{"compound": "bare Co(0001)", "system": "Cl atom (bonded to 3 Co of the surface) of the adsorbed product of the step TiCl4 → TiCl3* + Cl*, coverage 1.19 per nm²", "method": "r2SCAN+rVV10", "remark": "the product may have lower forms", "d_min(Cl_ads–Co_surf) [Å]": 2.32, "d_max(Cl–Co) to the surface [Å]": 2.36, "height h above the top non-H atom of the adsorbate-free slab [Å]": 1.9}